Calculated properties

OsOF3 → OsOF2 + F (gas phase) by PBE0-D3(BJ)//ωB97X-D3(BJ) (remark: not checked against measurements) -> dissociation energy at 0 K 3.58 eV
gas-phase reaction SiFI3 → SiFI2 + I by PBE0-D3(BJ) -> enthalpy of reaction at 298 K 281.6 kJ/mol, ΔS_reaction (T = 298 K, P = 1 bar) 150 J/(mol K)
the third transition state in the aqueous cleavage of the Ge-Si bond of Ge(SiH3)(OH)2-SiH3 (a cluster model of SiGe) by F⁻, no further explicit waters, etchant at 1 mol/L, associative path; at this point: H transfer by B3LYP-D4/C-PCM -> Ge–Si distance to the leaving group 4.041 Å, magnitude of the unstable-mode frequency 1199 cm⁻¹
a-In–Ga–Zn–O with cation ratio In:Ga:Zn = 1:3:2, Ga atom (bonded to 4 O; 3.19 Å from the defect) at an O vacancy (charge 0; the missing O was bonded to 1 In and 3 Ga; nearest metals Ga at 1.4 Å, Ga at 1.5 Å, Ga at 2.4 Å, In at 2.4 Å and Ga at 3.2 Å) by HSE06 on r2SCAN geometries (remark: such values missed their lab check; a learned potential made the glass) -> ⁷¹Ga NMR quadrupolar coupling parameter C_Q 16.5 MHz
neutral V atom interacting with a neutral Zn atom in vacuum, most stable electronic state found, E = 0 for the dissociated atoms by scalar-relativistic r2SCAN (remark: not checked against measurements; r2SCAN's free V atom has a configuration that isn't the lowest in CCSD(T)) -> two-body interaction energy at 1.5 Å separation 10.36 eV, two-body interaction energy at 1.6 Å separation 6.916 eV, two-body interaction energy at 1.8 Å separation 2.970 eV, two-body interaction energy at 2 Å separation 0.940 eV, two-body interaction energy at 2.2 Å separation -0.035 eV, two-body interaction energy at 2.4 Å separation -0.430 eV
gaseous WO2(OMe), name: methoxodioxotungsten by binary-encounter-Bethe (BEB) theory on Hartree-Fock orbitals with an ωB97M-V threshold (remark: not checked against measurements; Hartree-Fock's electronic state may differ from DFT's) -> total electron-impact ionization cross section Q_ion(70 eV) 10.2 Å², total electron-impact ionization cross section Q_ion(100 eV) 10.4 Å², total electron-impact ionization cross section Q_ion(200 eV) 8.89 Å², total electron-impact ionization cross section Q_ion(500 eV) 5.53 Å², total electron-impact ionization cross section Q_ion(1000 eV) 3.44 Å²
β-Si3N4, point defect Sb_N, 3-fold Si-coordinated N site, mean distance 1.74 Å, total magnetic moment 0 μB for q = +4 and 1 μB for q = +3 by HISS (remark: it has rearranged away from the named sites; an unsure charge correction) -> offset ΔQ of the potential energy curve minima for charge states +4 and +3 2.54 amu^½ Å, largest atomic displacement between the +4 and +3 charge states 0.20 Å
amorphous Ga-Zn oxide (Ga:Zn = 5:1), O atom (bonded to 3 Ga; 2.96 Å from the defect) at interstitial H (charge -1; as a hydroxyl; nearest metals Ga at 2.4 Å, Ga at 2.6 Å, Ga at 2.6 Å, Ga at 2.8 Å and Zn at 2.8 Å) by HSE06 on r2SCAN geometries (remark: such values missed their lab check; a learned potential made the glass; it may ionize in a larger cell; metals trap two of the electrons, and in HSE06 such forms are almost never as stable as charge +1; includes a lasting rearrangement of the glass; the sign means little, as η is near 1) -> ¹⁷O quadrupolar coupling constant C_Q -4.54 MHz
the gas-phase dissociative ionization e⁻ + GaMe(OEt) → GaMe + OEt⁺ (rearranged) + 2 e⁻ by CCSD(T)//ωB97X-D3(BJ) (remark: not checked against measurements) -> Eth (thermochemical, 0 K) 8.66 eV
a-In–Ga–Zn–O with cation ratio In:Ga:Zn = 5:1:6, Zn atom (bonded to 4 O; 4.00 Å from the defect) at an O vacancy holding two H (charge 0; as two H on metals; the missing O was bonded to 2 In and 1 Ga; nearest metals Ga at 1.8 Å, In at 2.1 Å, Zn at 3.0 Å, In at 3.2 Å and Zn at 3.4 Å) by r2SCAN meta-GGA (remark: such values missed their lab check; a learned potential made the glass; includes a lasting rearrangement of the glass) -> ⁶⁷Zn quadrupolar coupling constant C_Q 21.1 MHz, quadrupole asymmetry parameter η 0.84
reaction Al(N(CH3)2)2(iPr-amd)* → Al(N(CH3)2)(iPr-amd)* + N(CH3)2* on Al/Co-terminated CoAl(110), iPr-amd: N,N'-diisopropylacetamidinate by harmonic transition-state theory on rev-vdW-DF2 (remark: this method missed its lab check on barriers) -> log10 of the forward rate constant in s⁻¹ at 200 °C 7.8, log10 of the forward rate constant in s⁻¹ at 300 °C 8.8, log10 of the forward rate constant in s⁻¹ at 400 °C 9.5, log10 of the reverse reaction rate per site in s⁻¹ at unit coverages and 300 °C 0.4, log10 γ at 300 °C, γ = reaction probability per gas-surface collision 0.0
gaseous bis(1-dimethylamino-2-methyl-2-propoxo)germanium (Ge(dmamp)2), C atom (bonded to 2 H, N and C; C-N 1.47 Å, C-C 1.56 Å), isolated gas-phase molecule by HSE06 ΔSCF on r2SCAN+rVV10 geometries -> vacuum-referenced C 1s core-level binding energy calibrated against one experimental peak 290.72 eV, C 1s core-level shift with respect to C bound to 4 H atoms in gaseous CH4 -0.12 eV
OH adsorbed on chlorinated m-HfO2(-111) (2.3 nm⁻² terminal Cl, 6.9 nm⁻² bridging Cl), 0.76 intact molecules per nm² by r2SCAN+rVV10 (remark: a bond of the surface opens) -> sum of the net atomic Bader charges over the adsorbate -0.72 e, change in vacuum level on adsorption -0.03 eV, absolute Hirshfeld spin moment of the adsorbate 0.00 Bohr magnetons
wurtzite AlN (space group P63mc), Y on Al's site next to a vacancy of Al, net spin 2 μB at charge +1 and 3 μB at charge 0, in a metastable form at charge 0 by HSE06 hybrid DFT (remark: the same atoms are lower as another defect; a lower electronic state was found; from an extrapolated curve; such barriers missed their lab check, and real ones can be far lower) -> classical barrier for hole capture at charge state 0 (configuration-coordinate diagram) 1.18 eV
O-covered Al(100) at a coverage of 9.4 O atoms/nm², starting from the clean surface, removal of one surface atom as AlO(g), 1.27 nm^2 surface supercell by RPBE//r2SCAN+rVV10 (remark: not checked against measurements; a rebuilt layer, which a real surface needn't reach; an upper bound) -> removal energy at the easiest site found, with any ligands taken from the surface 5.57 eV
ZnGaInO4 (space group P2/m, #10), point defect F_i, Ga and Zn arranged in rows, 0 charge state, total spin 1/2, symmetry close to Cs by DD-PBE0 on HSE06 geometries -> total spin population on the F atoms 0.03 electrons, total spin population on the Ga atoms -0.02 electrons, total spin population on the In atoms 0.00 electrons, total spin population on the O atoms 0.99 electrons, total spin population on the Zn atoms 0.01 electrons
interstitial O2 molecule in amorphous In-Ga-Zn oxide (In:Ga:Zn = 1:4:1), at a site beside a void where it rests at charge 0 as a triplet O2 molecule, with O bonded to Zn at 2.37 Å, and O bonded to Zn at 2.50 Å, Fermi level at the conduction band minimum, against O2 gas by HSE06 (relaxed in HSE06) (remark: a learned potential made the glass; not checked against measurements, and a related check on crystals missed; without dispersion; one site in one model) -> E_f (q = 0) 0.86 eV, E_f (q = -1) -0.17 eV, E_f (q = -2) -0.49 eV
nitrogen incorporated in place of oxygen in the amorphous Ga2O3 network, at the position of a host O atom formerly bound to Ga (1.83 Å), Ga (1.90 Å) and Ga (1.93 Å) by HSE06 hybrid DFT (remark: a learned potential made the glass; not checked against measurements, and a related check on crystals missed; one site in one model) -> reaction energy ΔE for V_O (charge 0) + ½N2 → filled site (charge -1) with EF at the conduction band minimum (negative if favourable) -0.98 eV, reaction energy ΔE for V_O (charge +2) + ½N2 → filled site (charge -1) with EF at the conduction band minimum (negative if favourable) -3.00 eV
gas-phase EI fragmentation VCl2 + e⁻ → [VCl]⁺ + Cl + 2e⁻ by PBE0-D3(BJ)//ωB97X-D3(BJ) (remark: not checked against measurements) -> Eth (thermochemical, 0 K) 12.20 eV
W_Mo–H_ad defect pair in a free-standing trigonal-prismatic (2H) MoS2 monolayer by rev-vdW-DF2 (remark: a lower bound, as the guest's own compounds aren't counted; not checked against measurements) -> formation energy of the neutral defect in the Mo-rich limit, with W and H chemical potentials taken from bcc W and gaseous H2 1.80 eV, formation energy of the neutral defect in the S-rich limit, with W and H chemical potentials taken from bcc W and gaseous H2 -0.87 eV
neutral N atom interacting with a neutral Bi atom in vacuum, head-on approach along the lowest potential curve found, at the stated c.m. energy by scalar-relativistic CCSD(T) (remark: not checked against measurements; lacks spin-orbit coupling, which matters here) -> r_min at 1 eV 1.553 Å, r_min at 3 eV 1.496 Å, r_min at 10 eV 1.370 Å, r_min at 30 eV 1.194 Å, r_min at 100 eV 0.945 Å, r_min at 300 eV 0.712 Å
thermal ALD of Ir on Ir(111) from Ir(EtCp)(CO)2, then (CH3)3CNH2, doses: 10 Pa for 2 s then 100 Pa for 10 s, with 5 s purges by a mean-field microkinetic model on rev-vdW-DF2 (worse than guessing on published processes) (remark: this model missed its lab check; the precursor already loosens a ligand as it lands; the model has no sink for the precursor's carbon, so any that stays limits growth; by-products leave only because the model's crowding weakens their binding; self-limited growth, with solid C favoured) -> net areal density of Ir atoms added per cycle at 200 °C 0.15 atoms/nm²
C (space group Fd-3m), As on C's site, charge +1, no free-carrier scattering, 1e20 defects/cm³ by r2SCAN + T-matrix and Boltzmann transport (remark: this method missed its lab check on dopants that give free carriers) -> κL (300 K, defect mass perturbation only) 598 W/(m K), LTC at 300 K with the defect modelled solely by changes in interatomic force constants 1300 W/(m K)
CH2C(CH2)CH2O(ads) → CH2C(CH)CH2O(ads) + H(ads) on the Ru(10-15) surface by r2SCAN+rVV10//rev-vdW-DF2 (remark: not checked against measurements) -> reaction energy E_rxn, non-interacting separate adsorbates -0.15 eV